Computed values

r²SCAN+rVV10 gives monoclinic NaTl2BiF6 (C2/c) a magnetic moment per atom of 0.0 μ_B/atom.